{"formula": "(101)-oriented α-cristobalite SiO₂ with a single-silanol surface concentration of 4.9 × 10¹⁴ cm⁻²", "case": "surface O atom (bonded to Si, and to Mg of the adsorbate; 0.3 Å below the adsorbate-free surface's top heavy atom) beside the adsorbed product of the step O-Mg(EtCp)* + O3 → O-Mg(EtCpO3)* (earlier: Mg(EtCp)2 binds at O-H and loses EtCp as EtCpH), coverage = 0.61/nm2", "xc": "r²SCAN+rVV10", "remark": "the product may have lower forms", "O-Si bond distance [angstrom]": 1.58, "O–Mg bond length to the adsorbate [angstrom]": 1.92}